First-principles data

r2SCAN+rVV10 run on K₂Pa₂Te₅ (space group Cmce, orthorhombic) finished: atomic volume = 33.9 Å^3/atom
r2SCAN run on YRh2P2 (space group P4/nmm) finished: L* = 74, redness (a*) = 1, color parameter b* = 3, CIELAB chroma = 3
r2SCAN+rVV10 run on MnPdTe₂ (space group R3m, rhombohedral) finished: per-atom electron population of the occupied Mn(3d) states = 5.5, centre of gravity of the occupied Mn 3d states with respect to the Fermi energy = -3.29 eV, per-atom electron population of the occupied Pd(4d) states = 9.3, centre of gravity of the occupied Pd 4d states with respect to the Fermi energy = -3.15 eV, per-atom electron population of the occupied Te(5s) states = 1.9, centre of gravity of the occupied Te 5s states with respect to the Fermi energy = -11.49 eV
r2SCAN run on SrPd₃Se₄ (space group Pm3̄n, cubic) finished: calculated band-gap energy = 0.00 eV